Computed values

At the GW (G0W0@HSE06) level, BiGaMg2O6 (R3) (-4.5% (10-10) biaxial strain) shows a calculated band gap Eg of 3.69 eV.

At the evGW@r2SCAN level, CdHg2S4Zn (Cm) (uniaxial strain ∥ [100]: -0.5%) shows a calculated band gap Eg of 1.39 eV.

At the HSE03 level, F6MgSi (R-3) shows a B0 of 28 GPa.

According to GFN1-xTB (tight binding), Al2In3NP4 (Imm2) has an average volume per atom of 22.1 Å3/atom.